1. CoGaSn (space group F-43m, No. 216), Zn dopant on a Ga site (ZnGa), 1 in 8: r²SCAN electronic DOS in a window of about ±0.4 eV centered on the Fermi energy 0.676 states/eV per atom
2. MnPd3Pt2 (space group C2, No. 5): r2SCAN+rVV10 (remark: not the ground state) electronic DOS in a window of about ±0.4 eV centered on the Fermi energy 0.939 states/eV per atom, spin polarization around the Fermi energy 7.12 %, largest local magnetic moment (spin contribution) 4.271 Bohr magnetons, mixing enthalpy with respect to C2/m MnPt5 and C2/m MnPd5 -30.93 meV atom⁻¹